Computed values

PdCo5 (space group #187) | PBE | enthalpy of formation: 0.1 eV per atom
Ca2TiCrO6 (space group #123), at p = 12 GPa | PBE | change in cell volume: -5.771 %
NiAs-type MoN (space group P63/mmc) | PBEsol | DOS within ~0.2 eV of E_F: 0.484 states/eV per atom | average Fermi velocity: 6.885 10⁵ m/s
Li3NO4 (space group #62) | PBE | Voigt–Reuss–Hill shear modulus: 39.52 GPa | aggregate Young's modulus Y (VRH): 100.8 GPa | polycrystalline Poisson's ratio ν (Hill average): 0.276 | polycrystalline longitudinal sound velocity: 7.518 km s⁻¹ | polycrystalline transverse sound velocity: 4.185 km s⁻¹